First-principles data

BaIn$_2$Ir (Cmcm, orthorhombic), r2SCAN-optimized geometry with lattice parameters a < c < b; GGA-PBEsol; ballistic-limit conductance per cross-sectional area, current crossing the (111) plane: 0.405 ×10¹⁵ S/m²